DFT results

* ScTi3Bi2P2 (space group P-3m1), ordered, space group P3m1, 2% unlike pairs: rMS-RPBEl (remark: doubtful: it includes the strain energy of another functional's geometry) E_rel (reference: P3m1 ordering, 24% unlike pairs) -9.133 meV per atom